HSE gives a vacant arsenic site near the boundary between the Al2O3 overlayer and indium-terminated InAs(001) (5.1 Å into the InAs from interface 1, the upper cation-terminated (001) face of InAs against Al2O3, at a site bonded to 4 In) (remark: one site in one model; one charge is only metastable; this method missed its lab check) a transition level above valence band of InAs (-1/-2) of 1.11 eV, a transition level below conduction band of InAs (-1/-2) of -0.87 eV, a transition level above valence band of amorphous Al2O3 (-1/-2) of 3.47 eV and a transition level below conduction band of amorphous Al2O3 (-1/-2) of 1.97 eV.